First-principles data

CaBe2Ge2-type Ir2YSi2, neutral Y on the Ir site (YIr) (5-fold site), calculated in a cell of 30 atoms / vdW-DF-cx / electronic density of states near the Fermi level (within about 0.4 eV): 0.416 states/eV per atom
TiK2S3 (C2/c, monoclinic), Hf incorporated on the Ti sublattice (HfTi), 1 out of 4 / HSE06 / calculated widest gap in the density of states around E_F: 2.321 eV / calculated E_gap (HOMO-LUMO): 2.321 eV
Cu2AuLa, (11-20) slab, ~9 Å thick, indexed on the ordered crystal's axes, outermost Au replaced by Zn / r²SCAN / vacuum work function: 3.67 eV
BaSrBiF2 (I4mm), (100) surface, 4.1 Å film / SevenNet-0 (machine-learned potential) / E_surf: 0.43 J m⁻²
LiMgPtSb (F-43m) / r2SCAN+rVV10 / calculated band-gap energy: 0.00 eV
In3N2P (Cc, monoclinic), Se incorporated on the P sublattice (SeP), 1 out of 6 / WC (remark: doubtful: it includes the strain energy of another functional's geometry) / substitution energy E_sub: -0.45 eV
NiPt3Se8 (R-3m, rhombohedral) / LDA / electronic density of states near the Fermi level (within about 0.4 eV): 0.273 states/eV per atom
Co2Ti3ZrGe2 (Pm, monoclinic) / PET-OMat-S (machine-learned potential) / enthalpy of formation: -0.53 eV atom⁻¹